orthorhombic SrSnSSe (space group Pmm2); TASK; directionally averaged hole effective mass (harmonic mean): 0.178 m_0